Computed values

| Compound | Space group | Theory | Plasma frequency [eV] | Rms Fermi velocity [×10⁵ m/s] | Resistivity times mean free path [×10⁻¹⁶ Ω m²] | Lowest plasma frequency [eV] | Highest plasma frequency [eV] | Resistivity times mean free path along best axis [×10⁻¹⁶ Ω m²] |
|---|---|---|---|---|---|---|---|---|
| Pt6B | C2/c | r2SCAN | 5.63 | 4.28 | 7.69 | 5.07 | 5.93 | 7.11 |